Computed values

orthorhombic GeSi3O8 in #71, (001) in-plane biaxial strain of +0.75% by GGA-PBEsol -> longest Si bond length in the first coordination shell 1.864 Å, strain component in the direction normal to (001) -0.223 %